Simulation summary

When the gas-phase dissociation SiCl3(NEt2) → SiCl3 + NEt2 is calculated with B2GP-PLYP-D3(BJ)//ωB97X-D3(BJ) (remark: not checked against measurements), the bond dissociation energy (BDE) at 0 K is 4.17 eV.